At the PET-OMat-S (machine-learned potential) level, LaRuZnB2 (I-4m2, #119) shows an elastic modulus C44 of 55.23 GPa, an isotropic Poisson ratio (VRH) of 0.281, an isotropic aggregate VP of 5.141 km s⁻¹, an isotropic aggregate VS of 2.839 km s⁻¹ and a θD from the mean sound velocity of 380.8 K. According to BEEF-vdW, ScZrSnN (P-6m2) has a formation energy of -1.18 eV per atom. According to PBEsol+DMFT, V3CrRu4 (Im-3m, #229) has a maximum PM-phase persistent d-shell moment of 2.510 μ_B and a largest instantaneous d-shell magnetic moment of 3.043 μ_B. According to DFT (r2SCAN), LaTeF (P6_3/mmc, #194) has a formation energy of -3.08 eV per atom.